RPBE on rescaled rev-vdW-DF2 geometries gives W in place of one Ti atom in the top plane of the Si/Ti-terminated C54-TiSi2(131) surface (axes a < b < c) (remark: the same calculation in rev-vdW-DF2 missed its lab check on pure metals) a reaction energy ΔE for host + W(s) → W-substituted host + Ti(s) of 1.13 eV and a segregation energy ΔE_seg referenced to a like site 4.6 Å beneath the surface (negative values favour this site) of 0.59 eV.
r²SCAN+rVV10 on rescaled rev-vdW-DF2 geometries predicts that one Zr atom filling a single Ni vacancy 4.0 Å beneath the Ni/Si-terminated (111) facet of NiSi (axes b < a < c) (remark: the same calculation in rev-vdW-DF2 missed its lab check on pure metals; metastable, as a structure with a displaced host atom lies lower) has a Zr-for-Ni substitutional energy E_subst (reference states: pure solid Zr, pure ferromagnetic solid Ni) of 2.19 eV.
BEEF-vdW on rescaled rev-vdW-DF2 geometries predicts that B in place of one Ru atom 2.3 Å below the Ru(10-11) surface (remark: the same calculation in rev-vdW-DF2 missed its lab check on pure metals; a host atom moved far off its site) has a ΔE_sub (B from BH3(g) − 3/2 H2(g), Ru to Ru(s)) of 0.76 eV and a segregation energy ΔE_seg referenced to a like site 4.4 Å beneath the surface (negative values favour this site) of -0.27 eV.
rev-vdW-DF2 predicts that W_Mo in the outermost atomic layer of Mo(110) (remark: this method missed its lab check on pure metals) has a reaction energy ΔE for host + W(s) → W-substituted host + Mo(s) of 0.16 eV and a segregation energy ΔE_seg referenced to a like site 4.4 Å beneath the surface (negative values favour this site) of 0.17 eV.
rev-vdW-DF2 gives N in place of one Cu atom 2.5 Å below the Cu(110) surface (N relaxes off the site) (remark: this method missed its lab check on pure metals; metastable, as a structure with a displaced host atom lies lower) a ΔE_sub (N from NH3(g) − 3/2 H2(g), Cu to Cu(s)) of 3.41 eV and a segregation energy ΔE_seg referenced to a like site 3.7 Å beneath the surface (negative values favour this site) of -0.07 eV.
RPBE on rescaled rev-vdW-DF2 geometries predicts that O in place of one Nb atom 3.3 Å below the Si-terminated NbSi2(10-12) surface (O relaxes off the site) (remark: the same calculation in rev-vdW-DF2 missed its lab check on pure metals) has a substitution energy of O for Nb (O referenced to gas-phase H2O minus H2, Nb to solid Nb) of 4.10 eV and a segregation energy ΔE_seg referenced to a like site 4.1 Å beneath the surface (negative values favour this site) of -0.40 eV.
RPBE on rescaled rev-vdW-DF2 geometries gives Al/Ni-terminated NiAl(110) with one Ni atom 2.1 Å below the surface replaced by P (remark: the same calculation in rev-vdW-DF2 missed its lab check on pure metals) a formation energy of substitutional P on the Ni site relative to PH3(g) − 3/2 H2(g) and ferromagnetic Ni(s) of 1.74 eV and a segregation energy ΔE_seg referenced to a like site 4.2 Å beneath the surface (negative values favour this site) of -0.56 eV.
rev-vdW-DF2 predicts that Sb substituting for one Si atom at a depth of 4.2 Å in Si-terminated RhSi(011) (MnP structure) (axes b < a < c) (remark: this method missed its lab check on pure metals) has a ΔE_sub (Sb from SbH3(g) − 3/2 H2(g), Si to Si(s)) of -0.11 eV.
r²SCAN+rVV10 on rescaled rev-vdW-DF2 geometries predicts that Si-terminated hexagonal MoSi2(10-11) with one Mo atom 1.7 Å below the surface replaced by W (remark: the same calculation in rev-vdW-DF2 missed its lab check on pure metals) has a reaction energy ΔE for host + W(s) → W-substituted host + Mo(s) of 0.52 eV and a segregation energy ΔE_seg referenced to a like site 4.6 Å beneath the surface (negative values favour this site) of 0.00 eV.
rev-vdW-DF2 predicts that Al/Co-terminated CoAl(110) with one Co atom 0.2 Å below the surface replaced by Ta (remark: this method missed its lab check on pure metals) has a Ta-for-Co substitutional energy E_subst (reference states: pure solid Ta, pure ferromagnetic solid Co) of 1.51 eV.
BEEF-vdW on rescaled rev-vdW-DF2 geometries predicts that one As-for-Si substitution 1.9 Å deep in PtSi(011) with Si termination (axes b < a < c) (remark: the same calculation in rev-vdW-DF2 missed its lab check on pure metals; metastable, as the impurity lies lower away from the site) has a ΔE_sub (As from AsH3(g) − 3/2 H2(g), Si to Si(s)) of 0.29 eV and a segregation energy ΔE_seg referenced to a like site 5.1 Å beneath the surface (negative values favour this site) of -0.10 eV.
rev-vdW-DF2 predicts that Mo substituting for one Al atom in the outermost atomic layer of Al-terminated Al3Ti(110) (remark: this method missed its lab check on pure metals) has a reaction energy ΔE for host + Mo(s) → Mo-substituted host + Al(s) of 1.99 eV and a segregation energy ΔE_seg referenced to a like site 5.4 Å beneath the surface (negative values favour this site) of 0.71 eV.
RPBE on rescaled rev-vdW-DF2 geometries gives W_Ti in the outermost atomic layer of Ti(0001) (remark: the same calculation in rev-vdW-DF2 missed its lab check on pure metals; magnetic, but relaxed without spin) a reaction energy ΔE for host + W(s) → W-substituted host + Ti(s) of 0.61 eV.
BEEF-vdW on rescaled rev-vdW-DF2 geometries predicts that Ag substituting for one Si atom in the outermost atomic layer of Si-terminated CoSi2(111) (remark: the same calculation in rev-vdW-DF2 missed its lab check on pure metals; the thin clean slab is slightly more stable with its upper planes slid) has a reaction energy ΔE for host + Ag(s) → Ag-substituted host + Si(s) of 1.13 eV and a segregation energy ΔE_seg referenced to a like site 6.1 Å beneath the surface (negative values favour this site) of -1.19 eV.
BEEF-vdW on rescaled rev-vdW-DF2 geometries predicts that a single Ge_Ir defect on a site 4.6 Å under the stepped (211) surface of Ir (remark: the same calculation in rev-vdW-DF2 missed its lab check on pure metals) has a reaction energy ΔE for host + Ge(s) → Ge-substituted host + Ir(s) of 0.56 eV.
rev-vdW-DF2 predicts that Co/Si-terminated CoSi(100) with one Si atom 0.6 Å below the surface replaced by W (remark: this method missed its lab check on pure metals; the clean slab may be magnetic) has a reaction energy ΔE for host + W(s) → W-substituted host + Si(s) of 1.74 eV.
rev-vdW-DF2 gives TiAl(110) (γ phase, Al termination) with Ge on one top-plane Al site (indices of the four-atom cell) (remark: this method missed its lab check on pure metals) a reaction energy ΔE for host + Ge(s) → Ge-substituted host + Al(s) of -0.59 eV and a segregation energy ΔE_seg referenced to a like site 5.5 Å beneath the surface (negative values favour this site) of -0.31 eV.
BEEF-vdW on rescaled rev-vdW-DF2 geometries predicts that a single Ga-for-Si substitution 3.5 Å beneath the terminating Ni layer of δ-Ni2Si(100) (axes b < a < c) (remark: the same calculation in rev-vdW-DF2 missed its lab check on pure metals; the clean slab may be magnetic) has a ΔE_sub (Ga from GaH3(g) − 3/2 H2(g), Si to Si(s)) of -0.77 eV.
r²SCAN+rVV10 on rescaled rev-vdW-DF2 geometries predicts that the IrSi(011) slab with one Zn atom substituted at the Ir site 0.6 Å below its Si-terminated surface (axes b < a < c) (remark: the same calculation in rev-vdW-DF2 missed its lab check on pure metals) has a reaction energy ΔE for host + Zn(s) → Zn-substituted host + Ir(s) of 0.80 eV.
BEEF-vdW on rescaled rev-vdW-DF2 geometries gives N substituting for one Al atom in the outermost atomic layer of Al-terminated Al3Ta(110) (N relaxes off the site) (remark: the same calculation in rev-vdW-DF2 missed its lab check on pure metals) a ΔE_sub (N from NH3(g) − 3/2 H2(g), Al to Al(s)) of 1.94 eV and a segregation energy ΔE_seg referenced to a like site 5.3 Å beneath the surface (negative values favour this site) of -0.73 eV.
RPBE on rescaled rev-vdW-DF2 geometries gives Al/Rh-terminated RhAl(110) with one Rh atom 2.3 Å below the surface replaced by In (remark: the same calculation in rev-vdW-DF2 missed its lab check on pure metals; metastable, as a structure with a displaced host atom lies over 1 eV lower) a ΔE_sub (In from InH3(g) − 3/2 H2(g), Rh to Rh(s)) of 1.39 eV and a segregation energy ΔE_seg referenced to a like site 4.3 Å beneath the surface (negative values favour this site) of -0.85 eV.